Computed values

gaseous AlBr3(C2H4), name: tribromo(ethylene)aluminium by B2GP-PLYP-D3(BJ)//ωB97X-D3(BJ) (remark: not checked against measurements) -> first vertical ionization energy 10.15 eV, adiabatic IP 9.62 eV, vertical electron affinity EA_v 0.13 eV, adiabatic electron affinity EA_ad 1.96 eV, anion VDE 3.18 eV
isolated system of one neutral carbon atom and one neutral xenon atom, for the lowest-energy unrestricted determinant found by scalar-relativistic r²SCAN -> mean-square total spin ⟨S²⟩ at a distance of 0.45 Å 2.00, mean-square total spin ⟨S²⟩ at a distance of 0.5 Å 2.01, mean-square total spin ⟨S²⟩ at a distance of 0.6 Å 0.00, mean-square total spin ⟨S²⟩ at a distance of 0.7 Å 0.00, mean-square total spin ⟨S²⟩ at a distance of 0.8 Å 0.00, mean-square total spin ⟨S²⟩ at a distance of 0.9 Å 2.01
amorphous Al2O3 with 7.2 OH per nm², reaction O-H* + Mo(PhEt)2 → O-Mo(PhEt)(PhEt·H)* (Mo(PhEt)2 = bis(ethylbenzene)molybdenum) at a full inhibitor layer of (dimethylamino)trimethylsilane (bound by SiMe3(NMe2) + H* → SiC3H9* + C2H7N; 2.7 per nm²), less one molecule per cell,, 1.11 nm² cell by HSE06-D3(BJ)//r²SCAN+rVV10 (remark: not checked against measurements; one patch of a glass that a learned potential made; the slab has a lower form) -> transition-state energy referenced to the reactants at infinite separation 0.93 eV, TS energy on the inhibited surface relative to that on the uninhibited surface, each at its best site 0.57 eV, reaction energy to the adsorbed products, relative to the separated reactants 0.28 eV
clean CoSi₂(111) surface with Si–Co–Si trilayer termination, C atom (bonded to 2 H, O and C; one of 4 alike) of intact adsorbed Si(OEt)4, adsorbed at a surface density of 0.91 × 10¹⁴ per cm² by r²SCAN on r²SCAN+rVV10 geometries -> Q_Bader of C (ground state) 0.38 e, final-state partial charge on C from Bader analysis, including the charge of the core hole -0.67 e, extra electrons in the adsorbate's Bader volumes with the core hole relative to the ground state (overestimate of charge transfer) 0.52, spread of the C 1s initial-state shifts across like atoms (highest minus lowest) 0.22 eV
W(110) (clean surface), reaction AlMe2(OiPr) → AlC4H10O* + CH3* (AlMe2(OiPr) = isopropoxodimethylaluminium) at a full inhibitor layer of butanethiol (bound by BuSH → C4H9* + S* + ½ H2; 2.7 per nm²), less one molecule per cell,, 10 Pa gas pressure, 1.48 nm² cell by transition-state theory on optB88-vdW//r²SCAN+rVV10 (remark: not checked against measurements; with estimated vibrations) -> Arrhenius activation energy of the reaction from the adsorbed state at 250 °C 0.31 eV, log10 k_fwd (k_fwd in s⁻¹, adsorbed reactant) at 250 °C 10.1, log10 of the reverse rate constant in s⁻¹ at 250 °C 10.3, log10 of forward reaction events per site per second at 250 °C, disregarding the reverse reaction 4.3
lone antimony adatom on suspended monolayer graphene with a subnanometre one-ring pore (six C atoms removed) whose 6 edge atoms are each capped by one fluorine atom by rev-vdW-DF2 on r²SCAN+rVV10 geometries (remark: not checked against measurements; a trap on the path costs more to leave; the highest hop lies on one face, not in the crossing; assumes that the spin changes freely) -> cross-layer diffusion barrier starting at the landing site 1.30 eV
dissociative electron attachment to gas-phase NbF₅(AsH₃) yielding F⁻ and NbF₄(AsH₃) by B2GP-PLYP-D3(BJ)//ωB97X-D3(BJ) (remark: not checked against measurements) -> thermodynamic energy threshold E_thr at 0 K 2.00 eV
low-density amorphous structure of InGaZnO₄ at 5.24 grams per cubic centimetre, O atom (bonded to 2 Ga and 1 Zn; 3.18 Å from the defect) at interstitial H (charge -1; as H on metal; nearest metals Zn at 1.6 Å, Zn at 1.8 Å, Zn at 3.3 Å, Ga at 3.4 Å and Ga at 3.7 Å) by LAK on r²SCAN geometries (remark: such values missed their lab check; a learned potential made the glass; usually not the lowest form at this charge) -> ¹⁷O quadrupolar coupling constant C_Q 4.54 MHz